Calculated properties

When a free-standing 2D crystal of Fe₂SbPSe₆ is calculated with GGA-PBEsol, the near-Fermi-level density of states (DOS, window half-width ≈ 0.2 eV) is 0.870 states/eV per atom, the spin polarization near the Fermi level is -76.42 % and the largest on-site spin moment is 0.770 μB.
When a sheet of AuGaSeTe is calculated with GGA-PBE, the near-Fermi-level density of states (DOS, window half-width ≈ 0.2 eV) is 0.610 states/eV per atom.
When orthorhombic ZrMoSiGe [Pmmm] is calculated with GGA-PBEsol, the near-Fermi-level density of states (DOS, window half-width ≈ 0.2 eV) is 0.556 states/eV per atom and the mean Fermi speed is 5.462 10⁵ m/s.
We ran GGA-PBE on tetragonal silver(II) oxide [P4₂/mmc] and found that its near-Fermi-level density of states (DOS, window half-width ≈ 0.2 eV) is 0.446 states/eV per atom and its mean Fermi speed is 3.539 10⁵ m/s.
When tetragonal Co₃Ni₃Cd₂C₂ [P4mm] is calculated with GGA-PBE, the near-Fermi-level density of states (DOS, window half-width ≈ 0.2 eV) is 0.778 states/eV per atom, the spin polarization near the Fermi level is 12.05 % and the largest on-site spin moment is 0.380 μB.
We ran revPBE on orthorhombic ordered Si₁.₅Ge₀.₅C [Imm2] (+1.6% [100] uniaxial strain) and found that its near-Fermi-level density of states (DOS, window half-width ≈ 0.2 eV) is 0.128 states/eV per atom.
When WVSe2Te2 [P-6m2] (on the lattice of WMoSe2Te2) is calculated with GGA-PBE, the near-Fermi-level density of states (DOS, window half-width ≈ 0.2 eV) is 0.348 states/eV per atom, the spin polarization near the Fermi level is -14.09 % and the largest on-site spin moment is 0.684 μB.
When HfTiSi2 [Cmmm] is calculated with GGA-PBE, the near-Fermi-level density of states (DOS, window half-width ≈ 0.2 eV) is 0.519 states/eV per atom.
When orthorhombic YCr₂B₆ [Immm] is calculated with LDA, the near-Fermi-level density of states (DOS, window half-width ≈ 0.2 eV) is 0.434 states/eV per atom.
We ran revPBE on tetragonal ZrMoNiSi₂ [I4̄m2] and found that its near-Fermi-level density of states (DOS, window half-width ≈ 0.2 eV) is 0.745 states/eV per atom.
We ran TPSS on cubic MgPtAgGa [F4̄3m] (at 8 GPa) and found that its near-Fermi-level density of states (DOS, window half-width ≈ 0.2 eV) is 0.298 states/eV per atom and its mean Fermi speed is 10.81 10⁵ m/s.
We ran GGA-PBE on monoclinic CoNi₃Ge₄ [Pm] (-2.4% isotropic strain within the (001) plane) and found that its near-Fermi-level density of states (DOS, window half-width ≈ 0.2 eV) is 0.323 states/eV per atom.
We ran r²SCAN on HfTi2NbN4 [P2/m] and found that its near-Fermi-level density of states (DOS, window half-width ≈ 0.2 eV) is 0.405 states/eV per atom.
When trigonal Cs₂BaZrS₄ [P3̄m1] (at 0.5 GPa) is calculated with PW91, the near-Fermi-level density of states (DOS, window half-width ≈ 0.2 eV) is 1.005 states/eV per atom.
When rhombohedral Li₂GeMoS₆ [R3̄] is calculated with GGA-PBEsol, the near-Fermi-level density of states (DOS, window half-width ≈ 0.2 eV) is 0.262 states/eV per atom.
We ran PBE+D3(BJ) on tetragonal copper(II) chloride [P4/mmm] and found that its near-Fermi-level density of states (DOS, window half-width ≈ 0.2 eV) is 0.534 states/eV per atom, its mean Fermi speed is 4.389 10⁵ m/s and its structural energy difference relative to the R3̄m form is 183.5 meV per atom.
When hexagonal MoReS₄ [P6̄m2] is calculated with GGA-PBE, the near-Fermi-level density of states (DOS, window half-width ≈ 0.2 eV) is 0.545 states/eV per atom, the spin polarization near the Fermi level is 15.28 % and the largest on-site spin moment is 0.347 μB.
We ran GGA-PBE on delta-titanium hydride (at 3 GPa) and found that its near-Fermi-level density of states (DOS, window half-width ≈ 0.2 eV) is 0.572 states/eV per atom and its mean Fermi speed is 1.923 10⁵ m/s.
When tetragonal SrZn₂Ge₂ [I4/mmm] (+1% isotropic strain within the (001) plane) is calculated with r²SCAN, the near-Fermi-level density of states (DOS, window half-width ≈ 0.2 eV) is 0.174 states/eV per atom, the strain energy Es is 1.249 meV per atom and the avg. in-plane stress (+ = tension) is 1.090 GPa.
When NbN [Fm-3m] is calculated with WC, the near-Fermi-level density of states (DOS, window half-width ≈ 0.2 eV) is 0.477 states/eV per atom and the mean Fermi speed is 8.562 10⁵ m/s.
We ran r2SCAN+rVV10 on monoclinic TaSnSe₄ [P2/m] and found that its near-Fermi-level density of states (DOS, window half-width ≈ 0.2 eV) is 0.394 states/eV per atom.
When rhombohedral TiVC₂ [R3̄m] is calculated with GGA-PBE, the near-Fermi-level density of states (DOS, window half-width ≈ 0.2 eV) is 0.428 states/eV per atom and the mean Fermi speed is 4.009 10⁵ m/s.
When CsKMoF6 [F-43m] (+2.4% uniaxial strain along [111], other dimensions held) is calculated with LDA, the near-Fermi-level density of states (DOS, window half-width ≈ 0.2 eV) is 0.818 states/eV per atom, the spin polarization near the Fermi level is 100 %, the largest on-site spin moment is 1.602 μB, the strain energy Es is 0.192 meV per atom and the uniaxial stress (tension positive) is 0.733 GPa.
We ran GGA-PBEsol on orthorhombic LiFeHf₂O₆ [Pmm2] (at 8 GPa) and found that its near-Fermi-level density of states (DOS, window half-width ≈ 0.2 eV) is 0.390 states/eV per atom, its spin polarization near the Fermi level is -82.05 % and its largest on-site spin moment is 3.857 μB.
When RuPt [R-3m] (-0.5% biaxial strain in the (0001) plane) is calculated with r²SCAN, the near-Fermi-level density of states (DOS, window half-width ≈ 0.2 eV) is 1.373 states/eV per atom, the mean Fermi speed is 4.427 10⁵ m/s, the strain energy Es is 1.581 meV per atom and the avg. in-plane stress (+ = tension) is -3.158 GPa.
When Hf2Zr3Pb [P-6m2] is calculated with GGA-PBEsol, the near-Fermi-level density of states (DOS, window half-width ≈ 0.2 eV) is 0.760 states/eV per atom.
We ran GGA-PBEsol on monoclinic Ga₂Al₂N₃As [Pm] and found that its near-Fermi-level density of states (DOS, window half-width ≈ 0.2 eV) is 0.028 states/eV per atom.
We ran GGA-PBE on tetragonal NbAl [P4/mmm] and found that its near-Fermi-level density of states (DOS, window half-width ≈ 0.2 eV) is 0.552 states/eV per atom, its mean Fermi speed is 5.137 10⁵ m/s, its elastic modulus C11 is 301.7 GPa, its elastic modulus C12 is 39.76 GPa, its elastic modulus C13 is 105.0 GPa and its elastic modulus C33 is 209.5 GPa.
We ran SCAN on alpha′-Ag₃In (at 15 GPa) (remark: doubtful) and found that its near-Fermi-level density of states (DOS, window half-width ≈ 0.2 eV) is 0.248 states/eV per atom.
We ran LDA on trigonal ordered Ta₀.₅Nb₀.₅N [P3m1] and found that its near-Fermi-level density of states (DOS, window half-width ≈ 0.2 eV) is 0.251 states/eV per atom and its mean Fermi speed is 3.249 10⁵ m/s.
We ran GGA-PBE on trigonal NbW₂ [P3̄m1] and found that its near-Fermi-level density of states (DOS, window half-width ≈ 0.2 eV) is 0.444 states/eV per atom and its mean Fermi speed is 8.201 10⁵ m/s.
When cubic Co₂RuAl [Fm3̄m] (lattice parameters set to Co₂FeAl values) is calculated with LAK, the near-Fermi-level density of states (DOS, window half-width ≈ 0.2 eV) is 0.235 states/eV per atom, the mean Fermi speed is 8.138 10⁵ m/s, the spin polarization near the Fermi level is 31.44 % and the largest on-site spin moment is 1.693 μB.